DFT results

formula, symmetry, system, functional, theoretical band gap [eV]
NbPt3, -, "(100) film, about 9 Å thick, with Au for the outermost Pt", WC, 0.00
AlCs6Sb3, P21/m, "(010) surface, t_film = 6.4 Å", HSE12s, 0.39
Rh2CoSe2S2, Imma, -, DFT (r2SCAN), 0.00
Au5Co, -, "(101) film, thickness ≈ 11 Å, indexed as {331} in the underlying cubic cell, Ag substituted for the outermost Au", hybrid DFT (HSE06), 0.00
Sr3P2, P-3m1, "(10-10) surface, t_film = 4.4 Å", WC, 0.00
Al5As2Sb3, Cm, "(010) surface, 4.2 Å film", hybrid DFT (HSE06), 2.21
HgK2GeSe4, I-42m, "(100) surface, t_film = 11.9 Å", hybrid DFT (HSE06), 2.58
Al2GaN2P, P3m1, -, HISS, 0.00
Pd4Lu, I4/m, -, hybrid DFT (HSE06), 0.00
ordered AlP0.25As0.75, P3m1, "(11-20) surface, t_film = 4.0 Å", DFT (LDA), 2.04
Hg2Zn3Se4Te, R3m, "(010) surface, 8.4 Å film", DFT (r2SCAN), 1.35
ZnCu2SiSSe3, Cm, -, HSEsol, 1.70
PtNp, Cmcm, "(010) surface, t_film = 10.3 Å", DFT (r2SCAN), 0.00
NiMoTi2, P4/mmm, "(110) surface, t_film = 8.7 Å", hybrid DFT (HSE06), 0.00
Be2SnGeP4, I-4, -, DFT-PBEsol, 0.78
Nb5Cr, Cmmm, "(010) surface, 6.7 Å film", hybrid DFT (HSE06), 0.00